clinopyroxene ZnSiO3 (space group C2/c)
functional: DFT-r2SCAN
C44: 67.9 GPa
C55: 51.1 GPa
C66: 48.9 GPa
C15: 31.4 GPa
C25: 26.3 GPa
C35: 22.2 GPa

triclinic Co2Fe3V(PO4)6 (space group P1)
functional: r2SCAN+U
C44: 58.8 GPa
C55: 52.0 GPa
C66: 59.0 GPa
C14: 7.3 GPa
C15: 0.2 GPa
C16: -1.8 GPa